AgLiP2Sr2 [P-6m2, #187] / DFT-r2SCAN / C13 26.45 GPa / C33 80.41 GPa / C44 36.23 GPa / Poisson's ratio (Voigt–Reuss–Hill average) 0.211 / polycrystalline longitudinal sound velocity 5.027 km s⁻¹ / vt (polycrystal) 3.043 km s⁻¹